Q: What does MACE-MPA-0 (machine-learned potential) give for Mn substituting for Cu in Cu2TlTe2 (I4/mmm) (1 in 10)?
A: The substitution energy is -0.35 eV.

Q: What does PBEsol give for the point defect Ge$_\text{B}$ (site 2 of 3) in CrAlB$_3$ (Cm) (substitution level 1/18)?
A: The substitution energy is 1.59 eV.

Task: estimate the PBE result for the point defect I$_\text{S}$ in a sheet of TaS$_2$ (substitution level 1/24).
Answer: substitution energy 0.23 eV

Task: estimate the PBE result for Hf substituting for Nb (site 1 of 4) in TaNb2N3 (Cm) (1 in 12).
Answer: substitution energy -0.26 eV

Task: estimate the PW91 result for the point defect Al$_\text{Sn}$ in La$_3$Sn (Pm$\bar{3}$m) (substitution level 1/8) (remark: doubtful: it includes the strain energy of another functional's geometry).
Answer: substitution energy 1.14 eV

Task: estimate the optB86b-vdW result for the point defect Sb$_\text{S}$ in ordered In$_{0.75}$Ga$_{0.25}$Se$_{0.75}$S$_{0.25}$ (P3m1) (1 in every 4, with -3% equibiaxial strain parallel to (0001) in the ordered crystal's frame) (remark: doubtful: it includes the strain energy of another functional's geometry).
Answer: substitution energy 2.45 eV

Q: What does SevenNet-l3i5 (machine-learned potential) give for the point defect Si$_\text{Al}$ (site 3 of 3) in GaAl$_5$N$_6$ (R3) (substitution level 1/20)?
A: The substitution energy is 0.90 eV.

Task: estimate the PW91 result for the point defect Br$_\text{Te}$ in PtTe (R$\bar{3}$m) (+1% (0001) epitaxial strain, dopant fraction 1/14) (remark: doubtful: it includes the strain energy of another functional's geometry).
Answer: substitution energy -0.05 eV

Q: What does SevenNet-l3i5 (machine-learned potential) give for the point defect Se$_\text{Te}$ (site 3 of 4) in MoTe$_2$ (P2$_1$/m) (substitution level 1/16) (remark: doubtful: it includes the strain energy of another functional's geometry)?
A: The substitution energy is -0.58 eV.

Q: What does r2SCAN give for the point defect Pb$_\text{Ti}$ (site 2 of 2) in ordered Zr$_{0.2}$Ti$_{0.8}$N (C2/m) (substitution level 1/12)?
A: The substitution energy is 8.53 eV.

Task: estimate the PBE result for Al substituting for Cd in MgCdSn2O6 (R3) (1 in 4) (remark: doubtful: it includes the strain energy of another functional's geometry).
Answer: substitution energy -2.60 eV

Task: estimate the PET-OMat-S (machine-learned potential) result for the point defect Zr$_\text{Ti}$ in rutile TiO$_2$ (substitution level 1/8).
Answer: substitution energy -0.99 eV

Q: What does MACE-MPA-0 (machine-learned potential) give for the point defect Cl$_\text{Se}$ in ordered Cd$_{0.5}$Zn$_{0.5}$Se$_{0.5}$Te$_{0.5}$ (R3m) (substitution level 1/7)?
A: The substitution energy is -0.06 eV.

Q: What does r2SCAN give for Se substituting for P in InAlPAs (Pmm2) (1 in 8)?
A: The substitution energy is 0.75 eV.

Task: estimate the PBEsol result for H substituting for O in alpha-PbO2-type GeO2 (Pbcn) (1 in 16).
Answer: substitution energy 4.44 eV

Task: estimate the MACE-MPA-0 (machine-learned potential) result for the point defect Sb$_\text{Cd}$ in CdZn$_2$S$_3$ (P3m1) (substitution level 1/4).
Answer: substitution energy 2.08 eV

Task: estimate the PET-OMat-S (machine-learned potential) result for In substituting for Pd in Pt3PdSi2 (C222) (1 in 4).
Answer: substitution energy 2.34 eV

Task: estimate the rVV10 result for the point defect S$_\text{N}$ in AgNO$_2$ (Imm2) (substitution level 1/8).
Answer: substitution energy -1.56 eV

Task: estimate the PET-OMat-S (machine-learned potential) result for the point defect Nb$_\text{W}$ in ordered W$_{0.5}$Mo$_{0.5}$SSe (P$\bar{6}$m2) (substitution level 1/4) (remark: doubtful: it includes the strain energy of another functional's geometry).
Answer: substitution energy -1.00 eV

Task: estimate the PBEsol+D3(BJ) result for the point defect La$_\text{Ba}$ (site 2 of 3) in Ba$_3$Si$_4$ (P4$_2$/mnm) (substitution level 1/12) (remark: doubtful: it includes the strain energy of another functional's geometry).
Answer: substitution energy -0.53 eV

Q: What does SevenNet-l3i5 (machine-learned potential) give for the point defect Zn$_\text{Ga}$ in ordered In$_{0.5}$Ga$_{0.5}$Se (P$\bar{3}$m1) (-1.2% (0001) epitaxial strain, dopant fraction 1/8) (remark: doubtful: it includes the strain energy of another functional's geometry)?
A: The substitution energy is 0.62 eV.

Q: What does PBE give for the point defect Si$_\text{Ga}$ (site 2 of 2) in Ga$_2$AlN$_3$ (R3) (substitution level 1/16)?
A: The substitution energy is 0.55 eV.

Q: What does r2SCAN give for Au substituting for Pd in Pd2Si (Fm-3m) (1 in 16)?
A: The substitution energy is 1.17 eV.

Task: estimate the PET-MAD-S 1.6 (machine-learned potential) result for the point defect B$_\text{Si}$ (next to 1 Si and 3 Sn) in SnSi$_2$ (P$\bar{3}$m1) (substitution level 1/16).
Answer: substitution energy 0.43 eV

Task: estimate the PBEsol result for B substituting for C (next to 1 Si and 3 Ti) in TiSiC2 (R3m) (1 in 14).
Answer: substitution energy 2.33 eV

Q: What does SevenNet-0 (machine-learned potential) give for the point defect Ni$_\text{Pd}$ in GdPd$_2$P$_2$ (I4/mmm) (substitution level 1/10)?
A: The substitution energy is -0.04 eV.

Task: estimate the MACE-MPA-0 (machine-learned potential) result for C substituting for N (next to 3 Al and 3 Y) in Y2ScAlN4 (R-3m) (1 in 16).
Answer: substitution energy 3.20 eV

Task: estimate the MACE-MPA-0 (machine-learned potential) result for the point defect Al$_\text{Si}$ (site 3 of 3) in Sn$_2$Si$_5$Ge$_7$ (Cm) (substitution level 1/10).
Answer: substitution energy 0.09 eV

Q: What does PBE give for I substituting for S in NbWSSe3 (P3m1) (1 in 4) (remark: doubtful: it includes the strain energy of another functional's geometry)?
A: The substitution energy is 1.41 eV.

Task: estimate the PBE result for the point defect As$_\text{Ge}$ (site 2 of 5) in ordered Si$_{0.125}$Ge$_{0.875}$ (Amm2) (substitution level 1/28) (remark: doubtful).
Answer: substitution energy 0.38 eV

Q: What does MACE-MPA-0 (machine-learned potential) give for Cd substituting for Al in YAlO3 (R-3c) (1 in 8)?
A: The substitution energy is 7.81 eV.

Q: What does PBE give for the point defect Ge$_\text{Al}$ in Ga$_2$AlAs$_3$ (I$\bar{4}$m2) (substitution level 1/5)?
A: The substitution energy is 1.61 eV.